- monoclinic HgPb₃Sn₂Se₆ (No. 12): DFT-r2SCAN V/N 28 Å³/atom
- orthorhombic B₃AlNAs₃ (No. 38): DFT-PBEsol V/N 13 Å³/atom
- Hg3Zn2Te5 (I-4m2): Stillinger-Weber (force field) V/N 31 Å³/atom
- orthorhombic AlInO₃ (No. 62): DFT-HSE06 V/N 10 Å³/atom
- orthorhombic CuAgBaSe₂ (No. 67): MACE-MPA-0 (machine-learned potential) V/N 26 Å³/atom
- MgCo4Sn6 (I-42m): SevenNet-l3i5 (machine-learned potential) V/N 19 Å³/atom
- HfTi5In6 (Immm): DFT-r2SCAN V/N 19 Å³/atom
- Cr6CoRu (Pm-3): DFT-PBEsol V/N 11 Å³/atom